DFT results

1. ScNbB3 (Cmcm): r2SCAN B_0 230 GPa
2. Li3HS (Pm-3m): PBE B_0 44 GPa
3. NaPd2Zn3 (P6/mmm): r2SCAN B_0 84 GPa
4. ZrCu5 (F-43m): r2SCAN B_0 156 GPa
5. ReOCl3 (rhenium oxide trichloride) (C2/m): r2SCAN+rVV10 B_0 34 GPa
6. La2MgCu2 (P4/mbm): r2SCAN B_0 52 GPa
7. Nd2Zn6Ge3 (P-62m): PBE B_0 76 GPa
8. SrZnAl (P63/mmc): r2SCAN B_0 36 GPa